Hf(NEtMe)4 adsorbed on fluorinated bixbyite In2O3(111), with 3.4 bridging F per nm², coverage 0.56 per nm², intact by r2SCAN+rVV10 (remark: a bond of the surface opens) => slab deformation energy 1.42 eV, distortion energy of the adsorbate, E_dist,ads 2.21 eV, interaction term of the adsorption energy, with adsorbate and surface in their deformed geometries -6.55 eV, E_c^nl contribution to E_ads -1.16 eV
the reaction N2H4* → NH2NH* + H* on Mo(110) precovered with 2.7 N(CH3)2 per nm², 1.12 nm² cell by RPBE//rev-vdW-DF2 (remark: not checked against measurements) => surface reaction energy ΔE, each adsorbate in its own cell -1.33 eV